DFT results

| Formula | Space group | Functional | Volume [Å³ per atom] |
|---|---|---|---|
| ZrNiSi2 | Pmn21 | HISS+SOC | 14.0 |